compound & system & method & remark & result \\
\hline
a-InGaZnO₄ (low density, 5.24 g/cc) & In atom (neighbours O at 2.07, 2.08 and 2.15 Å; nearest metal Ga at 2.93 Å; 1.99 Å from the defect) with the most spin in its sphere at an O vacancy with one H 2.5 Å away (charge 0; as H on metal; the missing O was bonded to 1 In, 1 Ga and 1 Zn; the metals nearest to the vacant site are In at 2.0 Å, Zn at 2.2 Å, In at 2.6 Å, Ga at 3.1 Å and Zn at 3.1 Å) & HSE06 on r²SCAN geometries & not checked against measurements; a learned potential made the glass; this method's Ga and In couplings were 30 to 70% too small in two measured radicals; the isotropic part lacks core polarization; this form is never the stable one in HSE06 & isotropic hyperfine constant A_iso of ¹¹⁵In 4288 MHz; ¹¹⁵In HFCC (smallest-magnitude principal component) 4162 MHz; A_mid(¹¹⁵In) (hyperfine principal value of intermediate magnitude) 4164 MHz; largest-magnitude principal value of the ¹¹⁵In hyperfine tensor 4537 MHz \\
charge-compensated Ga-doped tetragonal ZrO₂ (P42/nmc) with Ga on 6.25% of cation sites and vacancies on 1.56% of O sites & Zr₃₀Ga₂O₆₃ SQS supercell, one configuration, matched to the polar phase's (111) plane at +1% biaxial strain, own lowest-energy orientation & GGA-PBEsol & the same calculation in r2SCAN+rVV10 missed its lab check & total energy difference with respect to the Pca2_1 ferroelectric film 1.6 meV per formula unit \\
amorphous In-Ga-Zn-O (In:Ga:Zn = 2:3:1) & O atom (bonded to 1 In and 2 Ga; 3.81 Å from the defect) at interstitial H (charge +1; as a hydroxyl; nearest metals Ga at 2.3 Å, Zn at 2.5 Å, In at 2.6 Å, Ga at 3.0 Å and In at 3.2 Å) & r²SCAN & such values missed their lab check; a learned potential made the glass & ¹⁷O quadrupole coupling constant (C_Q) 5.47 MHz; quadrupole asymmetry parameter η 0.28 \\
6-cation-layer free-standing (001) slab of α-PbO₂-structured GeO₂ (Pbcn) & 2×1 slab with H₂O adsorbed on both sides, 2 per 46 Å² on each, indexed to a 4.3 × 5.3 × 4.8 Å cell & r²SCAN+rVV10 & this method missed its lab check & γ_surf (mean of both faces, relative to the crystal and free H2O at 0 K) 0.6 J m⁻²; ΔE per adsorbed H₂O with respect to the clean film (negative when adsorption is favored) -1.602 eV \\